First-principles data

The Ca_Ga-In_Ga associate in wurtzite GaN [P6₃mc] (charge +1, spin 1, about Cs symmetry, nucleus: Ga with 4 N at 1.91 to 1.99 Å, 1.99 Å from the atom with the most spin, mean of 2 alike) was studied in DD-PBE0 on HSE06 geometries (remark: the isotropic part lacks core polarization), where its ⁶⁹Ga isotropic hyperfine coupling equals -40.4 MHz and its ⁶⁹Ga anisotropic hyperfine parameter b (A∥ = a + 2b) equals 0.91 MHz.

The reaction AlMe2* → AlMe* + Me* (further dissociation; following AlMe3 → AlMe2* + Me*; the grafted Al is bonded to three Cu of the surface) on bare Cu(111) (0.88 nm² cell) was studied in transition-state theory on r2SCAN+rVV10 (remark: not checked against measurements), where its log10 of the rate coefficient for crossing the barrier, in s⁻¹, at 100 °C equals 5.2, its log10 of the rate coefficient for crossing the barrier, in s⁻¹, at 200 °C equals 6.6, its log10 of the rate coefficient for crossing the barrier, in s⁻¹, at 300 °C equals 7.5 and its log10 of the rate coefficient for crossing the barrier, in s⁻¹, at 400 °C equals 8.1.